{"formula": "Sn3As4", "sg": "P-43m", "xc": "r²SCAN+rVV10", "modulus of rigidity (G) [GPa]": 26.1, "elastic modulus (E) [GPa]": 65.6, "Poisson ratio": 0.26, "crystallographic density D_x [g/cm^3]": 5.65, "bulk modulus (K) [GPa]": 44.9, "universal anisotropy index (5G_V/G_R + K_V/K_R − 6)": 0.57}
{"formula": "CsTmCoS3", "sg": "Cmcm", "xc": "r²SCAN+rVV10", "magnitude of the Co quadrupole coupling constant [MHz]": 21.6, "highest pure quadrupole resonance frequency of cobalt [MHz]": 4.22}
{"formula": "La2HgC2", "sg": "C2/c", "xc": "r²SCAN", "free-carrier plasma frequency [eV]": 2.23, "rms Fermi velocity ⟨v_F²⟩^(1/2) [×10⁵ m/s]": 3.61, "ρ_0 × λ [×10⁻¹⁶ Ω m²]": 38.6, "ω_p,min [eV]": 2.06, "Drude plasma energy (maximum over directions) [eV]": 2.36, "product of resistivity and electron mean free path along the most favourable axis [×10⁻¹⁶ Ω m²]": 37.2}
{"formula": "Fr2NaTmCl6", "sg": "Fm-3m", "xc": "HSE06", "remark": "4f levels left out", "calculated bandgap [eV]": 6.74}